Calculated properties

r2SCAN+rVV10 gives Fe adsorbed on a freestanding phosphorene monolayer (remark: the same atoms are lower as another defect; such values missed their lab check) a donor level (+/0) above Ev of 0.08 eV, a donor level (+/0) below Ec of 0.95 eV and a (+1/0) transition level referenced to vacuum of -5.11 eV.